Calculated properties

Compound, System, Functional, Remark, Result
β-Si3N4 (0001) with surface densities of 6.0 nm⁻² for NH2 and 6.0 nm⁻² for NH, "C atom (in a molecule with no bond to the surface; bonded to N and 3 C; one of 2 alike) of intact adsorbed Mo(NtBu)2(NMe2)2, surface coverage 0.67 nm⁻²", r²SCAN on r²SCAN+rVV10 geometries, -, "Bader charge of C (ground state) 0.47 e; Bader charge of C (with the core hole, counting its charge) -0.66 e; adsorbate's gain of Bader electrons with the core hole (which overstates the charge transfer) 0.05"
clean m-HfO2(001), "C atom (bonded to O, and to O and Hf of the surface) of intact adsorbed CO, surface coverage 0.95 nm⁻²", r²SCAN on r²SCAN+rVV10 geometries, "the surface is metastable, as it has a lower form; a bond of the surface opens; less sure, as electrons probably drifted into a level that the hole pulls down", "Bader charge of C (with the core hole, counting its charge) 0.49 e; adsorbate's gain of Bader electrons with the core hole (which overstates the charge transfer) 1.04"